Within HSE06 ΔSCF on r²SCAN geometries, a Zn atom (neighbours O at 1.95, 1.97 and 2.04 Å; H at 1.71 Å; nearest metal Zn at 2.89 Å; 1.71 Å from the defect) at an O vacancy holding one H (charge -1; as H on metal; the missing O was bonded to 2 In and 2 Zn; nearest metals Zn at 1.9 Å, In at 2.1 Å, In at 2.3 Å, Zn at 2.7 Å and Zn at 3.2 Å) in amorphous In-Zn oxide (In:Zn = 1:2) (remark: not checked against measurements; a learned potential made the glass; it may ionize in a larger cell; metals trap two of the electrons, and in HSE06 such forms are almost never as stable as charge +1; without the cell's charged background, about 0.2 eV higher per unit of positive charge) is found to have a core-level Zn 2p binding-energy shift (relative to its element's mean in the defect-free film) of 0.48 eV.
A Zn atom (with a share of the trapped electrons; neighbours O at 2.02, 2.04 and 2.08 Å; nearest metal Ga at 2.56 Å; 1.73 Å from the defect) at an O vacancy (charge 0; the missing O was bonded to 1 Ga and 2 Zn; nearest metals Ga at 1.5 Å, Zn at 1.7 Å, Zn at 2.2 Å, Zn at 3.1 Å and Zn at 3.2 Å) in amorphous mixed oxide of indium, gallium and zinc in the atomic proportions 1:1:4 was studied in HSE06 ΔSCF on r²SCAN geometries (remark: not checked against measurements; a learned potential made the glass), where its core-level Zn 2p binding-energy shift (relative to its element's mean in the defect-free film) equals 0.13 eV.
A Zn atom (neighbours O at 1.95, 1.97, 1.99 and 2.02 Å; nearest metal Zn at 2.90 Å; 2.44 Å from the defect) at interstitial H (charge +1; as a hydroxyl; nearest metals Zn at 2.4 Å, Zn at 2.6 Å, Zn at 3.1 Å, Ga at 3.1 Å and Zn at 3.1 Å) in Ga-Zn-O in the amorphous phase (Ga:Zn at. ratio 1:5) was studied in HSE06 ΔSCF on r²SCAN geometries (remark: not checked against measurements; a learned potential made the glass; without the cell's charged background, about 0.2 eV higher per unit of positive charge), where its core-level Zn 2p binding-energy shift (relative to its element's mean in the defect-free film) equals 0.27 eV.
A Zn atom (with a share of the trapped electrons; neighbours O at 1.98, 2.01 and 2.10 Å; nearest metal Ga at 2.50 Å; 1.64 Å from the defect) at an O vacancy with one H 2.2 Å away (charge -1; as H on metal; the missing O was bonded to 1 Ga and 2 Zn; the metals nearest to the vacant site are Zn at 1.6 Å, Ga at 1.7 Å, Zn at 1.7 Å, Zn at 2.7 Å and Zn at 3.3 Å) in amorphous InGaZnO4 was studied in LAK ΔSCF on r²SCAN geometries (remark: not checked against measurements; a learned potential made the glass; it may ionize in a larger cell; metals trap two of the electrons, and in HSE06 such forms are almost never as stable as charge +1; without the cell's charged background, about 0.2 eV higher per unit of positive charge), where its core-level Zn 2p binding-energy shift (relative to its element's mean in the defect-free film) equals 0.08 eV.
A Zn atom (with a share of the trapped electrons; neighbours O at 1.89, 1.98 and 2.27 Å; nearest metal Ga at 2.33 Å; 1.76 Å from the defect) at an O vacancy with one H 3.9 Å away (charge -1; as H on metal; the missing O was bonded to 2 In and 1 Zn; the metals nearest to the vacant site are Ga at 1.1 Å, Zn at 1.8 Å, Zn at 2.0 Å, In at 3.3 Å and Zn at 3.4 Å) in amorphous mixed oxide of indium, gallium and zinc in the atomic proportions 3:1:1 was studied in r²SCAN ΔSCF (remark: not checked against measurements; a learned potential made the glass; it may ionize in a larger cell; metals trap two of the electrons, and in HSE06 such forms are almost never as stable as charge +1; without the cell's charged background, about 0.2 eV higher per unit of positive charge), where its core-level Zn 2p binding-energy shift (relative to its element's mean in the defect-free film) equals -0.07 eV.
Within HSE06 ΔSCF on r²SCAN geometries, a Zn atom (with a share of the trapped electrons; neighbours O at 2.01, 2.04 and 2.08 Å; nearest metal Zn at 2.50 Å; 1.87 Å from the defect) at an O vacancy with one H 3.9 Å away (charge -1; as H on metal; the missing O was bonded to 4 Zn; the metals nearest to the vacant site are Zn at 1.6 Å, Zn at 1.8 Å, Zn at 1.9 Å, Zn at 2.1 Å and Zn at 2.9 Å) in Ga-Zn-O in the amorphous phase (Ga:Zn at. ratio 1:2) (remark: not checked against measurements; a learned potential made the glass; it may ionize in a larger cell; metals trap two of the electrons, and in HSE06 such forms are almost never as stable as charge +1; without the cell's charged background, about 0.2 eV higher per unit of positive charge) is found to have a core-level Zn 2p binding-energy shift (relative to its element's mean in the defect-free film) of -0.33 eV.